Simulation summary

an O vacancy with added N near the interface of amorphous SiO2 on amorphous InGaZnO4, 0.8 Å into the amorphous InGaZnO4 from interface 1 | DFT-r2SCAN (remark: one site in one model; a lower structure may be missing; not checked against measurements) | binding energy (positive if bound) relative to a free N atom (Fermi level at the CBM of amorphous InGaZnO4) 4.12 eV
V_O–N complex near the a-Al$_{2}$O$_{3}$/a-InGaZnO$_{4}$ interface, at a depth of 6.4 Å in amorphous InGaZnO$_{4}$ from interface 1 | HISS (remark: one site in one model; the defect moves or rebonds away from this site; a lower structure may be missing; the passivant doesn't stay bonded at the defect; includes a wider rearrangement of the stack; not checked against measurements) | binding energy (positive if bound) relative to a free N atom (Fermi level at the VBM of amorphous InGaZnO4) 6.41 eV
V_O–N complex near the a-HfO$_{2}$/a-InGaZn$_{4}$O$_{7}$ interface, at a depth of 1.0 Å in amorphous HfO$_{2}$ from interface 1 | HISS (remark: one site in one model; includes a wider rearrangement of the stack; not checked against measurements) | binding energy (positive if bound) relative to a free N atom (charge +1 before and after) 4.74 eV
V_O–N complex near the a-Al$_{2}$O$_{3}$/a-InGa$_{3}$Zn$_{2}$O$_{8}$ interface, at a depth of 0.7 Å in amorphous Al$_{2}$O$_{3}$ from interface 1 | DFT-r2SCAN (remark: one site in one model; not checked against measurements) | binding energy (positive if bound) relative to a free N atom (charge 0 before and after) 6.32 eV
V_O–N complex near the a-HfO$_{2}$/a-InGa$_{3}$Zn$_{2}$O$_{8}$ interface, at a depth of 0.1 Å in amorphous HfO$_{2}$ from interface 2 | DFT-HSE06 (remark: one site in one model; the defect moves or rebonds away from this site; a lower structure may be missing; not checked against measurements) | binding energy (positive if bound) relative to a free N atom (Fermi level at the CBM of amorphous InGa3Zn2O8) 3.68 eV
V_O–N complex near the a-Al$_{2}$O$_{3}$/a-InGaZn$_{4}$O$_{7}$ interface, at a depth of 1.9 Å in amorphous Al$_{2}$O$_{3}$ from interface 1 | HISS (remark: one site in one model; not checked against measurements) | binding energy (positive if bound) relative to a free N atom (charge 0 before and after) 5.70 eV
an O vacancy with added N near the interface of amorphous HfO2 on amorphous In3GaZn2O8, 6.4 Å into the amorphous In3GaZn2O8 from interface 1 | DFT-r2SCAN (remark: one site in one model; not checked against measurements) | binding energy (positive if bound) relative to a free N atom (charge 0 before and after) 3.59 eV
O vacancy with added N near the interface of monoclinic HfO2(001) on amorphous SiO2, within monoclinic HfO$_{2}$, 0.2 Å away from interface no. 1 | DFT-r2SCAN (remark: one site in one model; the defect moves or rebonds away from this site; includes a wider rearrangement of the stack; not checked against measurements) | binding energy (positive if bound) relative to a free N atom (charge +2 before and after) 2.17 eV
V_O–N complex near the a-Al$_{2}$O$_{3}$/a-In$_{3}$GaZn$_{2}$O$_{8}$ interface, at a depth of 0.6 Å in amorphous In$_{3}$GaZn$_{2}$O$_{8}$ from interface 2 | HISS (remark: one site in one model; not checked against measurements) | binding energy (positive if bound) relative to a free N atom (charge +1 before and after) 4.24 eV | binding energy (positive if bound) relative to a free N atom (charge 0 before and after) 5.18 eV
an O vacancy with added N near the interface of amorphous HfO2 on amorphous In2O3, 5.4 Å into the amorphous HfO2 from interface 1 | DFT-r2SCAN (remark: one site in one model; not checked against measurements) | binding energy (positive if bound) relative to a free N atom (charge 0 before and after) 5.72 eV
O vacancy with added N near the interface of orthorhombic Hf0.5Zr0.5O2(100) on amorphous SiO2, within orthorhombic-phase Hf$_{0.5}$Zr$_{0.5}$O$_{2}$ at a distance of 0.3 Å from interface 1 | DFT-r2SCAN (remark: one site in one model; not checked against measurements) | binding energy (positive if bound) relative to a free N atom (charge 0 before and after) 5.23 eV | binding energy (positive if bound) relative to a free N atom (charge -1 before and after) 8.01 eV | binding energy (positive if bound) relative to a free N atom (Fermi level at mid-gap of orthorhombic Hf0.5Zr0.5O2) 4.43 eV | binding energy (positive if bound) relative to a free N atom (Fermi level at the CBM of orthorhombic Hf0.5Zr0.5O2) 7.83 eV